Computed values

crystal  space group  case  theory  remark  result
Al2Ga4P4S3  Pmn21  -  r2SCANh  -  energy of formation -0.81 eV/atom
indium tantalum oxide (InTa3O8)  Cm  -  HSE06 hybrid DFT  -  calculated band gap 0.71 eV
lanthanum cobalt sulfide (LaCoS)  F-43m  -  HSE06 hybrid DFT  -  calculated least direct gap 1.63 eV; calculated band gap with spin-orbit coupling 1.03 eV
AgNbO3  R3c  -  LAK  -  energy of formation -2.21 eV/atom
VO2F  Cc  -  r2SCAN meta-GGA  -  shear modulus 43 GPa; Young's modulus 87 GPa
CuPt-ordered GaAlAs2  R3m  (11-20) surface  r2SCAN meta-GGA  -  surface energy 0.79 J/m2
delafossite GaCuO2  -  temperature: 300  r2SCAN+U  -  lattice thermal conductivity in its best direction at 300 K by the Boltzmann equation in r2SCAN+U 36.27 W/(m K); mean lattice thermal conductivity with one isotope of each element at 300 K by the Boltzmann equation in r2SCAN+U 27.53 W/(m K); share of the heat-carrying phonons' scattering that is by four-phonon collisions at 300 K by the Boltzmann equation in r2SCAN+U 16.1 %; free path beyond which half of the heat is carried at 300 K by the Boltzmann equation in r2SCAN+U 84.5 nm; lattice thermal conductivity along a at 300 K by the Boltzmann equation in r2SCAN+U 22.48 W/(m K); lattice thermal conductivity along b at 300 K by the Boltzmann equation in r2SCAN+U 22.48 W/(m K)
intermetallic CaLa5  C2/m  -  r2SCAN meta-GGA  -  density 5.19 g/cm³; cohesive energy 3.62 eV/atom; states at Fermi level 0.96 per eV per atom
PtOsTaYSb2  Pmn21  -  r2SCAN meta-GGA  -  density 11.46 g/cm³; energy above competing phases 69 meV/atom; cohesive energy 5.94 eV/atom
double perovskite BiKCs2F6(210) surface  -  -  r2SCAN+rVV10  -  surface energy 0.33 J/m2
Nb15Si4N21  P-6m2  gap: HSE06, wavelength: 248, period: 100, width: 30, height: 150  Meep, on r2SCAN  -  wire-grid extinction ratio at 248 nm 45.4 dB; wire-grid transmittance at 248 nm 42 %
ordered In0.5Al0.5F2  Ima2  -  PBE0  -  calculated least direct gap 4.40 eV; density 4.26 g/cm³; energy above competing phases 23 meV/atom
Si3C2S2  P-4m2  temperature: 300  r2SCAN+D4  -  lattice thermal conductivity along c at 300 K by the Boltzmann equation in r2SCAN 6.47 W/(m K)
half-Heusler IrNbGe(111) surface  -  -  r2SCAN meta-GGA  may be polar  surface energy 2.13 J/m2
intermetallic TaMnCo6  Fm-3m  -  r2SCAN meta-GGA  -  density 10.25 g/cm³; energy above competing phases 184 meV/atom; cohesive energy 4.90 eV/atom; states at Fermi level 0.60 per eV per atom
Al2SiSe(102) surface  I-42d  -  r2SCAN meta-GGA  -  surface energy 0.83 J/m2
Mg12Ca7Li2P12S2  P3m1  gap: G0W0, wavelength: 589, thickness: 500  an independent-particle absorption spectrum (r2SCAN, shifted to G0W0's gap)  -  calculated height of the onset of absorption above the band gap 1.67 eV; refractive index at 589 nm 2.59; birefringence at 589 nm 0.037
HfCr6Ge5As  Pm  -  r2SCAN meta-GGA  -  density 7.90 g/cm³; energy above competing phases 70 meV/atom; cohesive energy 3.93 eV/atom; states at Fermi level 0.55 per eV per atom
intermetallic Ag3CdIn4(11-20) surface  R-3m  -  r2SCAN+rVV10  -  surface energy 0.67 J/m2
Ba3Li2Te2F4(116) surface  I4/mmm  -  r2SCAN meta-GGA  -  surface energy 0.50 J/m2
PbP2N4  P63  -  r2SCAN meta-GGA  -  energy of formation -0.40 eV/atom
MoNaOBr2F3  C2/m  -  rev-vdW-DF2  -  density 3.70 g/cm³
GaMgSiAs3  Cc  -  r2SCAN+rVV10  -  volume 23.0 Å³/atom
GaGeSe  P3m1  -  HSE06 with spin-orbit coupling  -  calculated band gap 0.99 eV